PBEsol run on Rh, thin film exposing the (311) face, approximately 11 Å thick, with Co on the outermost Rh sites finished: net spin moment = 0.48 μB per atom
PBE run on (110) ordered In₀.₅Al₀.₅As₀.₅Sb₀.₅ surface (space group P222₁), 4.4 Å slab finished: EA = 3.88 eV